Computed values

| formula | system | functional | remark | quadrupole coupling C_Q of ¹⁷O [MHz] |
|---|---|---|---|---|
| amorphous phase of In-Ga-Zn-O with 2:3:1 cation stoichiometry | O atom (bonded to 3 In and 1 Zn; to 3 In without the defect; 3.33 Å from the defect) at interstitial H (charge -1; as H on metal; nearest metals Zn at 1.6 Å, Ga at 1.7 Å, Ga at 3.2 Å, Ga at 3.5 Å and Zn at 3.6 Å) | LAK on r²SCAN geometries | such values missed their lab check; a learned potential made the glass; usually not the lowest form at this charge | 1.36 |
| amorphous InZnO_x (In/Zn = 1/2) | O atom (bonded to 1 In and 3 Zn; 3.47 Å from the defect) (the higher in coupling of 2 such) at an O vacancy with one H 4.2 Å away (charge -1; as H on metal; the missing O was bonded to 2 In and 2 Zn; the metals nearest to the vacant site are In at 1.6 Å, Zn at 2.0 Å, Zn at 2.5 Å, In at 3.1 Å and Zn at 3.3 Å) | LAK on r²SCAN geometries | such values missed their lab check; a learned potential made the glass; it may ionize in a larger cell; metals trap two of the electrons, and in HSE06 such forms are almost never as stable as charge +1 | -1.73 |